Simulation summary

amorphous Ga$_{2}$O$_{3}$, O atom (neighbours Ga at 1.87 Å (which has 4 O), Ga at 1.92 Å (4 O), Ga at 2.07 Å (5 O); 2.29 Å from the defect) at an O vacancy (charge +1; the missing O was bonded to 3 Ga; nearest metals Ga at 1.7 Å, Ga at 2.0 Å, Ga at 2.3 Å, Ga at 3.1 Å and Ga at 3.2 Å) / LAK on r2SCAN geometries (remark: not checked against measurements; a learned potential made the glass; this form is never the stable one in HSE06) / isotropic ¹⁷O hyperfine constant a$_{iso}$ -72.3 MHz / principal ¹⁷O HFCC (smallest in magnitude) -64.8 MHz / intermediate-magnitude principal value of the ¹⁷O hyperfine tensor -65.1 MHz / largest-magnitude principal component of the oxygen-17 hyperfine interaction -86.9 MHz
amorphous phase of In-Ga-Zn-O with 1:1:2 cation stoichiometry, O atom (neighbours Ga at 1.87 Å (which has 3 O), Zn at 2.01 Å (4 O), Zn at 2.01 Å (4 O), In at 2.14 Å (6 O); 2.82 Å from the defect) at an O vacancy (charge +1; the missing O was bonded to 2 Ga and 1 Zn; nearest metals Ga at 1.5 Å, Ga at 1.8 Å, Zn at 2.0 Å, In at 3.2 Å and Zn at 3.2 Å) / DFT-r2SCAN (remark: not checked against measurements; a learned potential made the glass; the structure isn't a minimum in HSE06; this form is never the stable one in HSE06) / isotropic ¹⁷O hyperfine constant a$_{iso}$ -34.6 MHz / principal ¹⁷O HFCC (smallest in magnitude) -21.6 MHz / intermediate-magnitude principal value of the ¹⁷O hyperfine tensor -21.8 MHz / largest-magnitude principal component of the oxygen-17 hyperfine interaction -60.3 MHz
amorphous InGaZnO$_{4}$, O atom (neighbours Ga at 1.85 Å (which has 3 O), Zn at 1.93 Å (4 O), In at 2.09 Å (6 O); 3.51 Å from the defect) at an O vacancy (charge +1; the missing O was bonded to 1 In, 1 Ga and 1 Zn; nearest metals Zn at 1.9 Å, Ga at 2.0 Å, In at 2.6 Å, Ga at 2.6 Å and In at 2.9 Å) / DFT-r2SCAN (remark: not checked against measurements; a learned potential made the glass; it may ionize in a larger cell; this form is never the stable one in HSE06) / isotropic ¹⁷O hyperfine constant a$_{iso}$ -24.4 MHz / principal ¹⁷O HFCC (smallest in magnitude) -13.0 MHz / intermediate-magnitude principal value of the ¹⁷O hyperfine tensor -13.4 MHz / largest-magnitude principal component of the oxygen-17 hyperfine interaction -46.7 MHz
gallium zinc oxide (amorphous, 1 Ga per 1 Zn), O atom (neighbours Zn at 1.89 Å (which has 3 O), Zn at 1.95 Å (4 O), Zn at 1.96 Å (4 O), Zn at 2.06 Å (4 O); 2.47 Å from the defect) at interstitial H (charge 0; as H on metal; nearest metals Zn at 1.8 Å, Zn at 1.9 Å, Zn at 2.2 Å, Zn at 2.6 Å and Zn at 2.8 Å) / LAK on r2SCAN geometries (remark: a learned potential made the glass; the structure isn't a minimum in HSE06; this form is never the stable one in HSE06) / isotropic ¹⁷O hyperfine constant a$_{iso}$ -28.3 MHz / principal ¹⁷O HFCC (smallest in magnitude) -6.3 MHz / intermediate-magnitude principal value of the ¹⁷O hyperfine tensor -6.6 MHz / largest-magnitude principal component of the oxygen-17 hyperfine interaction -72.1 MHz
gallium zinc oxide (amorphous, 5 Ga per 1 Zn), O atom (neighbours Ga at 1.86 Å (which has 5 O), Ga at 1.89 Å (3 O), Zn at 1.90 Å (4 O); 3.34 Å from the defect) at an O vacancy holding one H (charge 0; as H on metal; the missing O was bonded to 3 Ga; nearest metals Ga at 1.7 Å, Ga at 2.2 Å, Ga at 2.4 Å, Ga at 3.1 Å and Zn at 3.5 Å) / HSE06 on r2SCAN geometries (remark: not checked against measurements; a learned potential made the glass; this form is never the stable one in HSE06) / isotropic ¹⁷O hyperfine constant a$_{iso}$ -72.0 MHz / principal ¹⁷O HFCC (smallest in magnitude) -57.0 MHz / intermediate-magnitude principal value of the ¹⁷O hyperfine tensor -57.0 MHz / largest-magnitude principal component of the oxygen-17 hyperfine interaction -103 MHz
indium zinc oxide (amorphous, 1 In per 5 Zn), O atom (neighbours Zn at 1.89 Å (which has 4 O), Zn at 1.93 Å (4 O), In at 2.09 Å (5 O); 3.3 Å from the defect) at an O vacancy (charge +1; the missing O was bonded to 3 In; nearest metals In at 2.0 Å, In at 2.0 Å, In at 2.2 Å, Zn at 3.2 Å and Zn at 3.2 Å) / HSE06 on r2SCAN geometries (remark: not checked against measurements; a learned potential made the glass; it may ionize in a larger cell; this form is never the stable one in HSE06) / isotropic ¹⁷O hyperfine constant a$_{iso}$ -35.3 MHz / principal ¹⁷O HFCC (smallest in magnitude) -23.2 MHz / intermediate-magnitude principal value of the ¹⁷O hyperfine tensor -24.0 MHz / largest-magnitude principal component of the oxygen-17 hyperfine interaction -58.7 MHz
amorphous phase of In-Ga-Zn-O with 2:3:1 cation stoichiometry, O atom (neighbours Ga at 1.84 Å (which has 3 O), Ga at 1.87 Å (5 O), In at 2.10 Å (6 O); 3.12 Å from the defect) at an O vacancy (charge +1; the missing O was bonded to 1 In and 2 Ga; nearest metals Ga at 1.8 Å, Ga at 2.0 Å, In at 2.3 Å, Ga at 3.4 Å and Zn at 3.6 Å) / LAK on r2SCAN geometries (remark: not checked against measurements; a learned potential made the glass; this form is never the stable one in HSE06) / isotropic ¹⁷O hyperfine constant a$_{iso}$ -47.7 MHz / principal ¹⁷O HFCC (smallest in magnitude) -39.5 MHz / intermediate-magnitude principal value of the ¹⁷O hyperfine tensor -39.8 MHz / largest-magnitude principal component of the oxygen-17 hyperfine interaction -63.9 MHz
gallium zinc oxide (amorphous, 1 Ga per 2 Zn), O atom (neighbours Zn at 1.91 Å (which has 4 O), Zn at 2.01 Å (3 O), Zn at 2.05 Å (4 O), Zn at 2.19 Å (4 O); 3.65 Å from the defect) at an O vacancy holding one H (charge 0; as H on metal; the missing O was bonded to 2 Ga and 2 Zn; nearest metals Ga at 1.8 Å, Zn at 2.6 Å, Zn at 2.8 Å, Zn at 3.3 Å and Ga at 3.4 Å) / DFT-r2SCAN (remark: not checked against measurements; a learned potential made the glass; this form is never the stable one in HSE06) / isotropic ¹⁷O hyperfine constant a$_{iso}$ -45.0 MHz / principal ¹⁷O HFCC (smallest in magnitude) -31.2 MHz / intermediate-magnitude principal value of the ¹⁷O hyperfine tensor -31.2 MHz / largest-magnitude principal component of the oxygen-17 hyperfine interaction -72.4 MHz
amorphous phase of In-Ga-Zn-O with 4:1:1 cation stoichiometry, O atom (neighbours In at 2.11 Å (which has 6 O), In at 2.23 Å (5 O), In at 2.26 Å (6 O), In at 2.48 Å (6 O); 2.39 Å from the defect) at interstitial H (charge 0; as H on metal; nearest metals In at 2.2 Å, In at 2.6 Å, Ga at 2.6 Å, In at 2.7 Å and In at 3.0 Å) / LAK on r2SCAN geometries (remark: a learned potential made the glass; the structure isn't a minimum in HSE06; this form is never the stable one in HSE06) / isotropic ¹⁷O hyperfine constant a$_{iso}$ -32.2 MHz / principal ¹⁷O HFCC (smallest in magnitude) -6.5 MHz / intermediate-magnitude principal value of the ¹⁷O hyperfine tensor -7.0 MHz / largest-magnitude principal component of the oxygen-17 hyperfine interaction -83.1 MHz
indium gallium oxide (amorphous, 2 In per 1 Ga), O atom (neighbours In at 2.06 Å (which has 3 O), In at 2.08 Å (5 O), In at 2.11 Å (5 O); 4.18 Å from the defect) at an O vacancy holding one H (charge 0; as H on metal; the missing O was bonded to 2 In and 1 Ga; nearest metals Ga at 1.9 Å, In at 2.2 Å, In at 2.3 Å, In at 3.4 Å and In at 3.5 Å) / HSE06 on r2SCAN geometries (remark: not checked against measurements; a learned potential made the glass; this form is never the stable one in HSE06) / isotropic ¹⁷O hyperfine constant a$_{iso}$ -59.0 MHz / principal ¹⁷O HFCC (smallest in magnitude) -42.5 MHz / intermediate-magnitude principal value of the ¹⁷O hyperfine tensor -43.0 MHz / largest-magnitude principal component of the oxygen-17 hyperfine interaction -91.7 MHz
amorphous In-Ga oxide (In:Ga = 3:1), O atom (neighbours In at 2.04 Å (which has 5 O), In at 2.14 Å (6 O), In at 2.17 Å (5 O); 5.48 Å from the defect) at an O vacancy holding one H (charge 0; as H on metal; the missing O was bonded to 2 In and 2 Ga; nearest metals Ga at 2.0 Å, In at 2.3 Å, Ga at 2.4 Å, In at 2.4 Å and Ga at 3.4 Å) / LAK on r2SCAN geometries (remark: not checked against measurements; a learned potential made the glass; it may ionize in a larger cell; this form is never the stable one in HSE06) / isotropic ¹⁷O hyperfine constant a$_{iso}$ -65.7 MHz / principal ¹⁷O HFCC (smallest in magnitude) -56.9 MHz / intermediate-magnitude principal value of the ¹⁷O hyperfine tensor -57.0 MHz / largest-magnitude principal component of the oxygen-17 hyperfine interaction -83.3 MHz
amorphous phase of In-Ga-Zn-O with 2:1:3 cation stoichiometry, O atom (neighbours Zn at 1.91 Å (which has 3 O), Zn at 1.92 Å (5 O), Zn at 1.96 Å (5 O), Zn at 2.36 Å (4 O); 2.6 Å from the defect) at interstitial H (charge 0; as H on metal; nearest metals Zn at 1.7 Å, Zn at 1.8 Å, Zn at 2.1 Å, Zn at 3.5 Å and Ga at 3.5 Å) / LAK on r2SCAN geometries (remark: a learned potential made the glass; the structure isn't a minimum in HSE06; this form is never the stable one in HSE06) / isotropic ¹⁷O hyperfine constant a$_{iso}$ -24.3 MHz / principal ¹⁷O HFCC (smallest in magnitude) -5.3 MHz / intermediate-magnitude principal value of the ¹⁷O hyperfine tensor -5.3 MHz / largest-magnitude principal component of the oxygen-17 hyperfine interaction -62.3 MHz
amorphous phase of In-Ga-Zn-O with 1:3:2 cation stoichiometry, O atom (neighbours Ga at 1.82 Å (which has 3 O), Ga at 1.93 Å (4 O), Zn at 2.11 Å (4 O); 1.92 Å from the defect) at an O vacancy (charge +1; the missing O was bonded to 3 Ga; nearest metals Ga at 1.7 Å, Ga at 1.8 Å, Ga at 1.9 Å, Zn at 3.5 Å and Zn at 3.5 Å) / LAK on r2SCAN geometries (remark: not checked against measurements; a learned potential made the glass; this form is never the stable one in HSE06) / isotropic ¹⁷O hyperfine constant a$_{iso}$ -61.2 MHz / principal ¹⁷O HFCC (smallest in magnitude) -45.1 MHz / intermediate-magnitude principal value of the ¹⁷O hyperfine tensor -46.1 MHz / largest-magnitude principal component of the oxygen-17 hyperfine interaction -92.5 MHz
gallium zinc oxide (amorphous, 2 Ga per 1 Zn), O atom (neighbours Ga at 1.85 Å (which has 3 O), Ga at 1.87 Å (4 O), Ga at 1.99 Å (5 O); 3.48 Å from the defect) at an O vacancy (charge +1; the missing O was bonded to 2 Ga and 1 Zn; nearest metals Ga at 1.8 Å, Zn at 2.4 Å, Ga at 3.0 Å, Ga at 3.1 Å and Ga at 3.2 Å) / HSE06 on r2SCAN geometries (remark: not checked against measurements; a learned potential made the glass; this form is never the stable one in HSE06) / isotropic ¹⁷O hyperfine constant a$_{iso}$ -56.9 MHz / principal ¹⁷O HFCC (smallest in magnitude) -47.0 MHz / intermediate-magnitude principal value of the ¹⁷O hyperfine tensor -47.2 MHz / largest-magnitude principal component of the oxygen-17 hyperfine interaction -76.5 MHz
amorphous In-Zn oxide (In:Zn = 2:1), O atom (neighbours Zn at 2.01 Å (which has 4 O), In at 2.09 Å (3 O), In at 2.19 Å (5 O), In at 2.40 Å (6 O); 4.26 Å from the defect) at an O vacancy (charge +1; the missing O was bonded to 1 In and 3 Zn; nearest metals Zn at 1.9 Å, Zn at 2.4 Å, In at 2.4 Å, Zn at 2.5 Å and In at 3.3 Å) / HSE06 on r2SCAN geometries (remark: not checked against measurements; a learned potential made the glass; this form is never the stable one in HSE06) / isotropic ¹⁷O hyperfine constant a$_{iso}$ -37.6 MHz / principal ¹⁷O HFCC (smallest in magnitude) -25.5 MHz / intermediate-magnitude principal value of the ¹⁷O hyperfine tensor -25.8 MHz / largest-magnitude principal component of the oxygen-17 hyperfine interaction -61.6 MHz
indium gallium oxide (amorphous, 1 In per 2 Ga), O atom (neighbours Ga at 1.84 Å (which has 3 O), Ga at 1.94 Å (5 O), Ga at 2.04 Å (5 O); 3.88 Å from the defect) at an O vacancy holding one H (charge 0; as H on metal; the missing O was bonded to 3 In and 1 Ga; nearest metals Ga at 1.8 Å, In at 2.2 Å, In at 2.4 Å, In at 2.8 Å and Ga at 3.0 Å) / HSE06 on r2SCAN geometries (remark: not checked against measurements; a learned potential made the glass; this form is never the stable one in HSE06) / isotropic ¹⁷O hyperfine constant a$_{iso}$ -64.0 MHz / principal ¹⁷O HFCC (smallest in magnitude) -47.0 MHz / intermediate-magnitude principal value of the ¹⁷O hyperfine tensor -48.0 MHz / largest-magnitude principal component of the oxygen-17 hyperfine interaction -97.0 MHz
indium gallium oxide (amorphous, 1 In per 1 Ga), O atom (neighbours Ga at 1.84 Å (which has 4 O), In at 2.05 Å (3 O), In at 2.19 Å (5 O); 1.9 Å from the defect) at an O vacancy holding one H (charge 0; as H on metal; the missing O was bonded to 3 In and 1 Ga; nearest metals In at 1.6 Å, Ga at 2.2 Å, In at 2.3 Å, In at 3.3 Å and Ga at 3.6 Å) / LAK on r2SCAN geometries (remark: not checked against measurements; a learned potential made the glass; this form is never the stable one in HSE06) / isotropic ¹⁷O hyperfine constant a$_{iso}$ -39.4 MHz / principal ¹⁷O HFCC (smallest in magnitude) -25.7 MHz / intermediate-magnitude principal value of the ¹⁷O hyperfine tensor -25.8 MHz / largest-magnitude principal component of the oxygen-17 hyperfine interaction -66.7 MHz
amorphous In-Ga-Zn oxide (In:Ga:Zn = 3:1:2), O atom (neighbours Ga at 1.94 Å (which has 6 O), Zn at 1.99 Å (5 O), In at 2.05 Å (3 O), Zn at 2.33 Å (5 O); 3.69 Å from the defect) at an O vacancy (charge +1; the missing O was bonded to 1 In, 2 Ga and 1 Zn; nearest metals In at 1.8 Å, Ga at 2.1 Å, Zn at 2.1 Å, Ga at 2.2 Å and In at 3.8 Å) / DFT-r2SCAN (remark: not checked against measurements; a learned potential made the glass; it may ionize in a larger cell; this form is never the stable one in HSE06) / isotropic ¹⁷O hyperfine constant a$_{iso}$ -27.0 MHz / principal ¹⁷O HFCC (smallest in magnitude) -20.2 MHz / intermediate-magnitude principal value of the ¹⁷O hyperfine tensor -20.3 MHz / largest-magnitude principal component of the oxygen-17 hyperfine interaction -40.4 MHz
amorphous phase of In-Ga-Zn-O with 2:1:1 cation stoichiometry, O atom (neighbours Zn at 1.86 Å (which has 3 O), In at 2.21 Å (6 O), In at 2.22 Å (5 O), In at 2.29 Å (5 O); 2.74 Å from the defect) at an O vacancy (charge +1; the missing O was bonded to 3 In and 1 Zn; nearest metals In at 2.0 Å, Zn at 2.1 Å, In at 2.3 Å, In at 2.3 Å and In at 3.7 Å) / LAK on r2SCAN geometries (remark: not checked against measurements; a learned potential made the glass; it may ionize in a larger cell; this form is never the stable one in HSE06) / isotropic ¹⁷O hyperfine constant a$_{iso}$ -80.0 MHz / principal ¹⁷O HFCC (smallest in magnitude) -70.0 MHz / intermediate-magnitude principal value of the ¹⁷O hyperfine tensor -70.0 MHz / largest-magnitude principal component of the oxygen-17 hyperfine interaction -98.0 MHz
amorphous phase of In-Ga-Zn-O with 1:4:1 cation stoichiometry, O atom (neighbours Ga at 1.83 Å (which has 5 O), Zn at 1.94 Å (4 O), Zn at 2.04 Å (5 O); 2.35 Å from the defect) at an O vacancy holding two H (charge +1; as two H on metals; the missing O was bonded to 3 Ga and 1 Zn; nearest metals Ga at 1.8 Å, Ga at 2.0 Å, Ga at 2.4 Å, Zn at 2.5 Å and Ga at 3.5 Å) / DFT-r2SCAN (remark: a learned potential made the glass; the structure isn't a minimum in HSE06; this form is never the stable one in HSE06) / isotropic ¹⁷O hyperfine constant a$_{iso}$ -28.4 MHz / principal ¹⁷O HFCC (smallest in magnitude) -15.8 MHz / intermediate-magnitude principal value of the ¹⁷O hyperfine tensor -16.0 MHz / largest-magnitude principal component of the oxygen-17 hyperfine interaction -53.3 MHz
amorphous phase of In-Ga-Zn-O with 1:2:1 cation stoichiometry, O atom (neighbours Ga at 1.84 Å (which has 3 O), Zn at 1.91 Å (4 O), Zn at 1.92 Å (4 O); 3.19 Å from the defect) at an O vacancy (charge +1; the missing O was bonded to 1 In and 2 Ga; nearest metals Ga at 1.7 Å, In at 2.7 Å, Ga at 2.9 Å, Ga at 3.0 Å and Zn at 3.1 Å) / DFT-r2SCAN (remark: not checked against measurements; a learned potential made the glass; this form is never the stable one in HSE06) / isotropic ¹⁷O hyperfine constant a$_{iso}$ -45.4 MHz / principal ¹⁷O HFCC (smallest in magnitude) -35.2 MHz / intermediate-magnitude principal value of the ¹⁷O hyperfine tensor -35.3 MHz / largest-magnitude principal component of the oxygen-17 hyperfine interaction -65.6 MHz
indium zinc oxide (amorphous, 1 In per 2 Zn), O atom (neighbours Zn at 2.00 Å (which has 4 O), Zn at 2.04 Å (5 O), In at 2.10 Å (4 O), In at 2.24 Å (6 O); H at 2.29 Å; 2.29 Å from the defect) at an O vacancy holding two H (charge +1; as two H on metals; the missing O was bonded to 2 In and 2 Zn; nearest metals Zn at 1.9 Å, In at 2.1 Å, In at 2.3 Å, Zn at 3.0 Å and Zn at 3.4 Å) / DFT-r2SCAN (remark: a learned potential made the glass; this form is never the stable one in HSE06) / isotropic ¹⁷O hyperfine constant a$_{iso}$ -38.4 MHz / principal ¹⁷O HFCC (smallest in magnitude) -19.0 MHz / intermediate-magnitude principal value of the ¹⁷O hyperfine tensor -19.4 MHz / largest-magnitude principal component of the oxygen-17 hyperfine interaction -76.9 MHz
amorphous In-Ga oxide (In:Ga = 1:5), O atom (neighbours Ga at 1.82 Å (which has 3 O), Ga at 2.04 Å (5 O), In at 2.14 Å (5 O); 3.03 Å from the defect) at an O vacancy (charge +1; the missing O was bonded to 3 Ga; nearest metals Ga at 1.8 Å, Ga at 2.2 Å, Ga at 2.4 Å, Ga at 3.4 Å and Ga at 3.5 Å) / LAK on r2SCAN geometries (remark: not checked against measurements; a learned potential made the glass; this form is never the stable one in HSE06) / isotropic ¹⁷O hyperfine constant a$_{iso}$ -36.5 MHz / principal ¹⁷O HFCC (smallest in magnitude) -24.6 MHz / intermediate-magnitude principal value of the ¹⁷O hyperfine tensor -25.2 MHz / largest-magnitude principal component of the oxygen-17 hyperfine interaction -59.9 MHz